Simulation summary

clean NiAl(110), surface Al atom (bonded to 6 Ni and 4 Al, and to Br of the adsorbate; 0.1 Å above the adsorbate-free surface's top heavy atom; one of 4 alike) beside intact adsorbed TiBr4, coverage 1.08 per nm² | PBEsol ΔSCF on r²SCAN+rVV10 geometries (remark: its lab check passed, but had no case like this) | core-level Al 2p3/2 binding-energy shift (relative to the substrate's own line) 0.35 eV
anation of aqueous [AlF3(H2O)3] by F⁻ to give [AlF4(H2O)2]⁻ and H2O | ωB97M-V/SMD//B3LYP-D4 with 12 explicit outer waters plus a DLPNO-CCSD(T) correction found without them (remark: the same calculation in ωB97M-V/SMD missed its lab check; the method's mean absolute error on like measurements is 2.3 log units) | log10 of the binding constant at 25 °C 4.5
the third transition state in the aqueous cleavage of the Si-O bond of Si(OSiH3)2(OH)-OH (a cluster model of SiO2) by HF, 3 further explicit waters, etchant at 1 mol/L, associative path; at this point: Si-O breaks | B3LYP-D4/C-PCM | Si-O distance (bond to the leaving group) 2.210 Å | magnitude of the imaginary frequency 93 cm-1
bare W(110), reaction [C5H7O2]* + Ru(tmm)(CO)3 → [C5H7O2]Ru(tmm)(CO)2* + CO (Ru(tmm)(CO)3 = tricarbonyl(trimethylenemethane)ruthenium) at a full inhibitor layer of acetylacetone (enol) (bound by Hacac → C5H7O2* + ½ H2; 2.7 per nm²), 1.48 nm² cell | r²SCAN+rVV10 (remark: not checked against measurements; a higher saddle may lie on the way; the top may be a constrained point on the way into the layer) | transition-state energy (relative to the separated reactants) 2.16 eV
dissociative electron attachment to gas-phase CHBr yielding H⁻ and CBr | PBE0-D3(BJ)//ωB97X-D3(BJ) (remark: not checked against measurements; a ground state's spin is unsure) | thermochemical threshold energy at 0 K 2.71 eV
gas-phase dissociation SiPh(OMe)3⁺ → Si(OMe)3 + Ph⁺ | ωB97M-V//ωB97X-D3(BJ) (remark: not checked against measurements) | dissociation energy at 0 K 4.07 eV
CoSi2 (cobalt disilicide) [Fm-3m], vanadium atom occupying a cobalt lattice site | DFT (r2SCAN) | relaxation volume (192-site supercell) 8.5 Å³ | distance from the defect atom to the nearest Si atom 2.35 Å | displacement of the V defect atom from the center of its site 0.52 Å | Bader charge of the V defect atom 0.69 e
gas-phase reaction Al(CH3CH(CH2)CH3)2(acac) → Al(CH3C(O)CHC(CH2)O)(CH3CH(CH2)CH3) + CH3CH(CH3)CH3, acac: acetylacetonate | optB88-vdW//PBE0-D3(BJ) (remark: the same calculation in ωB97M-V missed its lab check on main-group barriers) | activation enthalpy at 298 K (one step) 204.1 kJ/mol
Si0.5Ge0.5(100)-(2×1), with one H on each dimer atom, etch step (*Si)2GeH2 + H(g) → (*Si)GeH3 + *Si• (H• breaking the Ge-Si back bond, from the Ge side; once the site has reacted with 1 H2), at a site where one Ge atom starts bonded to H at 1.53, H at 1.54, Si at 2.39, Si at 2.40 Å, 1.22 nm² cell | RPBE//r²SCAN+rVV10 (remark: not checked against measurements; one random arrangement of the alloy) | reaction energy (from the separated reactants to the product) -0.87 eV
gas-phase reaction [B(SiH3)3]2 → 2 B(SiH3)3 | CCSD(T)//PBE0-D3(BJ) (remark: not checked against measurements) | dissociation enthalpy at 298 K 210.0 kJ/mol
Ta at the Σ5 symmetric tilt grain boundary on the (310) plane with [001] tilt axis in fcc Rh, substituting for Rh 2.9 Å from the boundary plane, one solute atom per 0.91 nm² | DFT (r2SCAN) (remark: this method missed its lab check) | segregation energy from a substitutional site in bulk Rh (negative if bound) 0.04 eV
SiI2* dissociation to SiI* + I* on Si-terminated RhSi(011), a MnP-type structure indexed with b < a < c | harmonic transition-state theory on RPBE//rev-vdW-DF2 | log10 of the forward rate constant in s⁻¹ (200 °C) 10.7 | log10 of the forward rate constant in s⁻¹ (300 °C) 11.0 | log10 of the forward rate constant in s⁻¹ (400 °C) 11.2 | log10 of the backward rate constant in s⁻¹ (300 °C, per site at unit coverages) 9.9 | log10 of the reaction probability per collision from the gas (300 °C) 0.0